First-principles data

* Fm-3m Al(100) on Cmcm CaSO4(010): r2SCAN+rVV10 (remark: this method failed a lab check: work of separation) separation work 0.223 J/m^2
* Cs2PbCl6(100) grown on CuCl(100), coincidence cell 2: r2SCAN+rVV10 separation work 0.285 J/m^2, shortest nearest-neighbour distance across the interface 2.23 Å, interface dipole barrier -0.212 eV
* t-HfO2(101) grown on 6H SiC(0001)B: r2SCAN+rVV10 separation work 2.28 J/m^2, shortest nearest-neighbour distance across the interface 1.48 Å, interface dipole barrier -0.984 eV
* I23 Bi12SiO20(100) on I41/a CaMoO4(001): r2SCAN+rVV10 separation work 0.686 J/m^2, shortest nearest-neighbour distance across the interface 2.30 Å, interface dipole barrier -0.840 eV
* GaSb(111)A grown on rhombohedral MoS2(0001): r2SCAN+rVV10 separation work 0.191 J/m^2, shortest nearest-neighbour distance across the interface 3.15 Å, interface dipole barrier -0.611 eV
* BaH2(001) grown on AlSb(110): r2SCAN+rVV10 separation work 0.822 J/m^2, shortest nearest-neighbour distance across the interface 1.64 Å, interface dipole barrier -2.24 eV
* Li(110) grown on MoN(10-10), coincidence cell 2: r2SCAN+rVV10 separation work 2.18 J/m^2, shortest nearest-neighbour distance across the interface 1.92 Å, contact potential across the interface -1.25 eV
* Se(10-10) grown on CuInS2(110), coincidence cell 3: r2SCAN+rVV10 separation work 0.225 J/m^2, shortest nearest-neighbour distance across the interface 2.61 Å, interface dipole barrier -0.582 eV
* Ba2ZrS4(001) grown on Mg2V2O7(010): r2SCAN+rVV10 separation work 0.762 J/m^2, shortest nearest-neighbour distance across the interface 2.48 Å, interface dipole barrier -0.975 eV
* XeF2(101) grown on InP(110): r2SCAN+rVV10 separation work 0.858 J/m^2, shortest nearest-neighbour distance across the interface 2.02 Å, interface dipole barrier 0.931 eV
* fluorite-structured ThO2(111)/Ru(0001) interface: r2SCAN+rVV10 (remark: this method failed a lab check: a work of adhesion's change between two substrates) ideal work of separation (W_sep) 1.30 J/m^2, adhesion energy W_ad (capped at twice the metal's surface energy) 1.30 J/m^2, wetting angle θ 127 deg
* TiSi(210) grown on TiGe2(111): r2SCAN+rVV10 separation work 2.44 J/m^2, shortest nearest-neighbour distance across the interface 2.47 Å, contact potential across the interface 0.0241 eV
* Ge4As2Te7(0001) grown on InP(111)B: r2SCAN+rVV10 separation work 0.449 J/m^2, shortest nearest-neighbour distance across the interface 3.06 Å, interface dipole barrier -0.367 eV
* Ta3N5(001) grown on ZrSe3(001): r2SCAN+rVV10 separation work 0.640 J/m^2, shortest nearest-neighbour distance across the interface 2.79 Å, interface dipole barrier -0.304 eV
* I4/mmm BaO2(001) on F-43m BP(110): r2SCAN+rVV10 separation work 0.379 J/m^2, shortest nearest-neighbour distance across the interface 2.72 Å, interface dipole barrier -0.615 eV
* P63/mmc Zr(0001) on Fd-3m MgAl2O4(111): r2SCAN+rVV10 (remark: this method failed a lab check: work of separation) separation work 2.75 J/m^2
* IrO2(110) grown on Ta3Al2C(100): r2SCAN+rVV10 separation work 4.36 J/m^2, shortest nearest-neighbour distance across the interface 1.84 Å, contact potential across the interface 1.78 eV
* P63/mmc TaS2(0001) on Pn-3m Cu2O(111): r2SCAN+rVV10 (remark: this method failed a lab check: work of separation) separation work 0.889 J/m^2
* TeO3(01-12) grown on Te2O5(001): r2SCAN+rVV10 separation work 2.28 J/m^2, shortest nearest-neighbour distance across the interface 1.94 Å, interface dipole barrier 2.07 eV
* R-3 CaSnF6(01-12) on Pmc21 ScAlN2(100) [wurtzite (11-20)]: r2SCAN+rVV10 separation work 2.22 J/m^2, shortest nearest-neighbour distance across the interface 1.76 Å, interface dipole barrier 1.06 eV
* TiAl-terminated antiperovskite-structured Ti3AlN(001)/Ag(111) interface: r2SCAN+rVV10 ideal work of separation (W_sep) 2.50 J/m^2, adhesion energy W_ad (capped at twice the metal's surface energy) 2.48 J/m^2, wetting angle θ 0 deg, equilibrium interface separation d_eq 2.34 Å
* TiSi2(111) (Fddd) grown on monoclinic HfO2(11-1): r2SCAN+rVV10 (remark: this method failed a lab check: work of separation) separation work 0.900 J/m^2
* YCu5(0001) grown on Pd(111): r2SCAN+rVV10 separation work 4.14 J/m^2, shortest nearest-neighbour distance across the interface 2.37 Å, contact potential across the interface -1.20 eV
* Dy(0001) grown on cubic TaN(100), coincidence cell 2: r2SCAN+rVV10 separation work 3.06 J/m^2, shortest nearest-neighbour distance across the interface 2.28 Å, contact potential across the interface 0.408 eV
* cubic CdS(110) grown on ScVO4(101): r2SCAN+rVV10 separation work 0.519 J/m^2, shortest nearest-neighbour distance across the interface 2.31 Å, interface dipole barrier 1.06 eV
* Sc5Si3(10-10) grown on TiSi2(111) (Fddd): r2SCAN+rVV10 separation work 2.96 J/m^2, shortest nearest-neighbour distance across the interface 2.39 Å, contact potential across the interface -1.50 eV
* Pm-3m TmTl(100) on Fm-3m MgS(100): r2SCAN+rVV10 (remark: this method failed a lab check: work of separation) separation work 1.59 J/m^2
* Cmc21 Rb2Se3(010) on Fd-3m Si(110), fit 4: r2SCAN+rVV10 separation work 0.979 J/m^2, shortest nearest-neighbour distance across the interface 2.37 Å, interface dipole barrier -2.44 eV
* rhombohedral Ga2O3(0001) grown on Bi2Te3(0001): r2SCAN+rVV10 separation work 0.389 J/m^2, shortest nearest-neighbour distance across the interface 2.77 Å, interface dipole barrier 0.674 eV
* In(110) grown on Zr2Ni(211): r2SCAN+rVV10 separation work 2.94 J/m^2, shortest nearest-neighbour distance across the interface 2.60 Å, contact potential across the interface 0.00221 eV
* TiSi2(111) (Fddd) grown on TiAl3(001): r2SCAN+rVV10 separation work 3.01 J/m^2, shortest nearest-neighbour distance across the interface 2.36 Å, contact potential across the interface 0.240 eV
* Co2Si(101) grown on Tm2O3(110): r2SCAN+rVV10 (remark: this method failed a lab check: work of separation) separation work 1.87 J/m^2